{"formula": "a-InGaZnO (In:Ga:Zn = 1:1:4)", "case": "O atom (of a hydroxyl; neighbours Ga at 1.91 Å (which has 4 O), Zn at 2.06 Å (3 O), Zn at 2.46 Å (5 O); H at 0.983 Å; 0.98 Å from the defect) at interstitial H (charge -1; as a hydroxyl; nearest metals Ga at 2.4 Å, Zn at 2.5 Å, Zn at 2.6 Å, Ga at 2.8 Å and Ga at 3.0 Å)", "xc": "HSE06 on r2SCAN geometries", "remark": "such values missed their lab check; a learned potential made the glass; it may ionize in a larger cell; metals trap two of the electrons, and in HSE06 such forms are almost never as stable as charge +1", "NQCC C_Q for ¹⁷O [MHz]": -5.47, "quadrupolar asymmetry": 0.46}
{"formula": "amorphous InGaZnO4 (cooled at 270 K/ps)", "case": "O atom (bonded to 2 Ga and 1 Zn; 3.58 Å from the defect) at an O vacancy (charge +2; the missing O was bonded to 3 In and 1 Ga; nearest metals In at 2.0 Å, In at 2.2 Å, Ga at 2.8 Å, In at 2.8 Å and In at 3.5 Å)", "xc": "LAK on r2SCAN geometries", "remark": "such values missed their lab check; a learned potential made the glass; the structure isn't a minimum in HSE06; includes a lasting rearrangement of the glass", "NQCC C_Q for ¹⁷O [MHz]": 4.07}